First-principles data

## Rb3Pu3SbSe8 (space group R-3m)
r2SCAN+rVV10 results
Pu magnetic moment: 4.62 Bohr magnetons

## NiAsO2 (space group R-3m)
r2SCAN+U results
Ni magnetic moment: 1.62 Bohr magnetons
O magnetic moment: 0.03 Bohr magnetons

## Li2CrTiSe4 (space group P2/m)
r2SCAN meta-GGA results
Cr magnetic moment: 3.05 Bohr magnetons
Ti magnetic moment: 0.81 Bohr magnetons

## K2AgNpCl8 (space group P2/m)
r2SCAN+U results
Ag magnetic moment: -0.38 Bohr magnetons
Np magnetic moment: 2.85 Bohr magnetons